HfZrPt4Zn2 intermetallic in P4/mmm, no. 123 by r2SCAN => ε2 at 3 eV excluding the intraband (Drude) term 17, ε2 at 5 eV excluding the intraband (Drude) term 11
Rb4Cu2BiSb (rubidium copper bismuth antimonide) in Amm2, no. 38 by r2SCAN+rVV10 shifted to the HSE06 gap => refractive index at 589 nm for light polarized along a 3.58, index of refraction along b at a wavelength of 589 nm 2.96, refractive index for 589 nm light polarised parallel to the c-axis 3.59
WCoP2 in P63/mmc by r2SCAN => principal EFG component Vzz at the W site -15.0 ×10²¹ V/m², EFG asymmetry (W) 0.00, principal EFG component Vzz at the Co site 0.02 ×10²¹ V/m², principal EFG component Vzz at the P site 1.19 ×10²¹ V/m², EFG asymmetry (P) 0.00
Ca4Sb3 (calcium antimonide) in I-43d, no. 220 by r2SCAN+rVV10 => 5s orbital population per Sb atom (occupied states) 1.8, barycentre of the filled part of the Sb 5s band referenced to the Fermi energy -8.24 eV, 5p orbital population per Sb atom (occupied states) 4.8, barycentre of the filled part of the Sb 5p band referenced to the Fermi energy -1.31 eV
SrMgAl2 intermetallic in Cmcm, no. 63 by r2SCAN => stiffness coefficient c44 30.5 GPa, stiffness coefficient c55 39.2 GPa, stiffness coefficient c66 23.9 GPa
LaTi2Ni2 in I4/mmm by r2SCAN => E_f -0.21 eV per atom
HfZrTiNi4As4 in Pm, no. 6 by r2SCAN => stiffness coefficient c44 85.5 GPa, stiffness coefficient c55 66.1 GPa, stiffness coefficient c66 77.9 GPa, stiffness coefficient c15 7.1 GPa, stiffness coefficient c25 0.7 GPa, stiffness coefficient c35 8.6 GPa
MnRuPdAl in F-43m by r2SCAN => cell volume per atom 13.8 Å^3/atom
KCuUSe4 (potassium copper uranium selenide) in P21/m, no. 11 by r2SCAN+rVV10 => 3p orbital population per K atom (occupied states) 6.0, barycentre of the filled part of the K 3p band referenced to the Fermi energy -13.61 eV, 3d orbital population per Cu atom (occupied states) 9.6, barycentre of the filled part of the Cu 3d band referenced to the Fermi energy -2.49 eV, 6d orbital population per U atom (occupied states) 2.6, 5f orbital population per U atom (occupied states) 2.8
LaNi3Ga2 intermetallic in P6/mmm, no. 191 by r2SCAN => CIE 1976 lightness 73, a* coordinate in CIELAB color space 8, yellowness (b*) 1, colour coordinate C* (CIELAB) 8
TlPu2Br6 in P-31m by r2SCAN+U => 4p orbital population per Br atom (occupied states) 5.3, occupied Br 4p band center relative to the valence band maximum -4.34 eV
AgTaSe3 (silver tantalum selenide) in Cmcm, no. 63 by r2SCAN => ε2 at 0.5 eV excluding the intraband (Drude) term 4.2, ε2 at 0.75 eV excluding the intraband (Drude) term 4.0, ε2 at 1 eV excluding the intraband (Drude) term 3.3, ε2 at 1.25 eV excluding the intraband (Drude) term 3.5, ε2 at 1.5 eV excluding the intraband (Drude) term 4.2, ε2 at 2 eV excluding the intraband (Drude) term 7.1